First-principles data

B2GP-PLYP-D3(BJ)//ωB97X-D3(BJ) run on Cu–Br bond cleavage on electron attachment to gas-phase CuBr giving Br⁻ and neutral Cu (remark: not checked against measurements) finished: thermochemical reaction threshold ΔE(0 K) = -0.02 eV
ωB97M(2)//PBE0-D3(BJ) run on gas-phase reaction MoO2Cl2(C2H4) → MoO2Cl2 + C2H4 (remark: this method missed its lab check; a ligand is only loosely held) finished: ΔH_diss(298 K) of the bond = 10.6 kJ mol⁻¹
r²SCAN+rVV10//rev-vdW-DF2 run on the reaction SiF3N(CH3)2* → SiF2N(CH3)2* + F* on Si-terminated tetragonal MoSi2(112) (remark: the same calculation in rev-vdW-DF2 missed its lab check) finished: Ea from the adsorbed reactant = 0.70 eV, Ea,app (from the gas-phase reactant) = -0.27 eV
r²SCAN on r²SCAN+rVV10 geometries run on clean (110) surface of RuAl, C atom (bonded to 2 H and C, and to 2 Ru of the surface; one of 2 alike) of intact adsorbed (2,4-dimethylpentadienyl)(ethylcyclopentadienyl)ruthenium, coverage 1.00 per nm² (remark: partly dissociated, with a bond stretched by over 18%) finished: net Bader charge of the carbon atom in the ground state = -0.28 e, Bader atomic charge q(C) in the core-hole final state, hole charge counted = -1.07 e, adsorbate Bader electron gain in the core-hole state (overstates charge transfer) = 0.86
r²SCAN+rVV10 run on Si(110) with a full top-site H termination (one H per top Si atom) after adsorbing 3.2 HF per nm², 1.25 nm² cell (remark: a rebuilt layer, which a real surface needn't reach; from a provisional projection) finished: average H–Si ICOHP of added H bonded to 1 Si = -6.18 eV, average H–Si ICOBI of added H atoms coordinated to 1 Si = 0.93
PBE0-D3(BJ)//ωB97X-D3(BJ) run on gas-phase ion-pair formation e⁻ + SiBr(NMe2)3 → Si(NMe2)3⁺ + Br⁻ + e⁻ (remark: not checked against measurements) finished: thermochemical reaction threshold ΔE(0 K) = 6.02 eV
r²SCAN+rVV10 run on initially bare NiSi(010), in the setting Pnma, whose b is the shortest axis, after adsorbing 0.9 Br per nm², reaction HBr(g) → Br(surface) + 1/2 H2(g), 1.13 nm² cell (remark: not checked against measurements; the starting surface has a lower form) finished: coverage-averaged reaction energy, 0 → this coverage = -1.72 eV
HSE06 run on GaN (wurtzite), Y content 50% of cation sites, stress-free, one quasi-random Ga24Y24N48 cell (remark: not checked against measurements) finished: thickness-extensional coupling factor squared, k_t² = 20.4 %